* titanium(IV) selenide, neutral Vac_Se in a sheet, supercell of 36 atoms: DFT (PBE) geometric thickness (center to center of the outermost atoms) 3.300 Å, mean radial shift ⟨Δr⟩ of the defect's first neighbours (negative if inward) 0.398 Å, maximum host-atom displacement 0.400 Å
* ordered SnSe0.5S1.5, neutral Vac_Se in a sheet, supercell of 36 atoms: DFT (PBE) (remark: doubtful: the cell's symmetry or starting geometry may have kept it from a lower structure) geometric thickness (center to center of the outermost atoms) 3.462 Å, mean radial shift ⟨Δr⟩ of the defect's first neighbours (negative if inward) 0.319 Å, maximum host-atom displacement 0.321 Å